DFT results

[rev-vdW-DF2] bond-breaking step HCOOH* → COOH* + hydrogen adatom on iridium (111) with a preadsorbed CO density of 3.9 nm⁻², 1.03 nm² cell: dTS(C-H), breaking bond = 1.19 angstrom, magnitude of the imaginary frequency at the transition state in the rigid-slab approximation = 249 cm^-1, net Bader charge on the adsorbate in the activated complex = -0.11 e, zero-point vibrational energy correction to the forward reaction barrier = -0.08 eV
[rev-vdW-DF2] Mo(CH₂CHCHCH₂)₃* dissociation to Mo(CH₂CHCHCH₂)₂(CH₂CHCHCH)* + H* on H/Mo(110) with an initial coverage of 11.4 H atoms/nm², 1.75 nm² cell (remark: the barrier may be far too high, as the path may not begin at the reactant's lowest pose): dTS(C-H), breaking bond = 1.77 angstrom, magnitude of the imaginary frequency at the transition state in the rigid-slab approximation = 682 cm^-1, net Bader charge on the adsorbate in the activated complex = -2.50 e, zero-point vibrational energy correction to the forward reaction barrier = -0.16 eV
[rev-vdW-DF2] loss of one H atom from adsorbed CH₂CHCH₂ to the Rh(100) surface, leaving CH₂CHCH* and H*: dTS(C-H), breaking bond = 1.62 angstrom, magnitude of the imaginary frequency at the transition state in the rigid-slab approximation = 764 cm^-1, net Bader charge on the adsorbate in the activated complex = -0.25 e, zero-point vibrational energy correction to the forward reaction barrier = -0.14 eV
[rev-vdW-DF2] chd* → cyclo[CH₂CHCHCHCHCH]* + H* on the (0001) facet of Ru precovered with 7.9 CO per square nanometre, 1.02 nm² cell, chd: 1,3-cyclohexadiene: dTS(C-H), breaking bond = 1.44 angstrom, magnitude of the imaginary frequency at the transition state in the rigid-slab approximation = 726 cm^-1, net Bader charge on the adsorbate in the activated complex = -0.05 e, zero-point vibrational energy correction to the forward reaction barrier = -0.09 eV
[rev-vdW-DF2] surface reaction CH₂CN_ads → CHCN_ads + H_ads on RuAl(110), Al/Ru termination: dTS(C-H), breaking bond = 1.55 angstrom, magnitude of the imaginary frequency at the transition state in the rigid-slab approximation = 866 cm^-1, net Bader charge on the adsorbate in the activated complex = -1.30 e, zero-point vibrational energy correction to the forward reaction barrier = -0.18 eV
[rev-vdW-DF2] CH₃CCH* → CH₃CC* + H* on Al/Ni-terminated NiAl(110) with 5.3 preadsorbed Al(CH₃) per nm², 0.94 nm² cell (remark: the layer rearranges into a higher form than its reference, and a lower one may exist): dTS(C-H), breaking bond = 1.56 angstrom, magnitude of the imaginary frequency at the transition state in the rigid-slab approximation = 813 cm^-1, net Bader charge on the adsorbate in the activated complex = -0.91 e, zero-point vibrational energy correction to the forward reaction barrier = -0.18 eV
[rev-vdW-DF2] reaction Cu(Me-amd)* → Cu(CH3NC(CH3)NCH2)* + H* on Al-terminated θ-CuAl2(001) precovered with 2.7 CH3CH(CH2)CH3 per nm², 1.46 nm² cell, Me-amd: N,N'-dimethylacetamidinate (remark: the surface itself rearranges; the layer rearranges into a higher form than its reference, and a lower one may exist; the search may have missed a lower arrangement of the layer): dTS(C-H), breaking bond = 1.69 angstrom, magnitude of the imaginary frequency at the transition state in the rigid-slab approximation = 633 cm^-1, net Bader charge on the adsorbate in the activated complex = -3.01 e, zero-point vibrational energy correction to the forward reaction barrier = -0.22 eV